{"compound": "Ba1 O1 Se1 Sr1", "space_group": "No. 123", "system": "pressure: 2 GPa", "method": "SevenNet-l3i5 (machine-learned potential)", "cell volume per atom [Å³ per atom]": 27}